First-principles data

When BaCaOSe in P4/mmm, tetragonal (external pressure of 1.5 GPa) is calculated with DFT-PBE, the average volume per atom is 24.8 Å3/atom.